Simulation summary

C7H9N (Fdd2), at 1.5 GPa by vdW-DF3-opt2 => calculated minimum direct band gap 3.834 eV
cubic In3ZnAu2 (Pn-3m) by DFT-PBEsol (remark: without LO-TO splitting) => highest Γ-point phonon frequency 170 1/cm
monoclinic CsCN (Cc), pressure: 0.5 GPa by rev-vdW-DF2 => calculated minimum direct band gap 4.859 eV
Nb2WCo5 (Imm2) by MACE-MPA-0 (machine-learned potential) => V/N 13 Å3/atom
Be2F3I (Cm) by r2SCAN+D3(BJ) => V/N 19 Å3/atom
brownmillerite Fe2Sr2O5 (Pbcm) by DFT-PBEsol => density of states within about 0.4 eV of the Fermi energy 0.443 states/eV per atom, near-EF spin polarization -36.81 %, largest single-site spin moment (m_max) 3.332 μB [experiment: Fe2Sr2O5 (Pnma): ordered moment 4.5 μB (for Fe, 77 K)]
monoclinic ZnPbMg2Te4 (Pm), uniaxial strain ∥ [100]: +1.5%, transverse dimensions constant by GW (G₀W₀@PBEsol) => calculated minimum direct band gap 2.038 eV, 50th-percentile optical transition energy 4.770 eV
tetragonal ZnCu2Ca2O2S2 (I4/mmm), -3% isotropic strain within the (100) plane by DFT (r2SCAN) => calculated minimum direct band gap 1.834 eV
rhombohedral Cd3BeS2Se2 (R3m), using the BeZn3S2Se2 cell parameters by DFT-PBEsol => calculated minimum direct band gap 1.342 eV
MnAgIn2Te4 (I-42m) by HSEsol => largest single-site spin moment (m_max) 4.387 μB
Rb4NiMn2O6 (C2/m) by PBE+U => V/N 20 Å3/atom
In2B2N3P (R3m) by r2SCAN+rVV10 => formation energy from the elements -0.1 eV atom⁻¹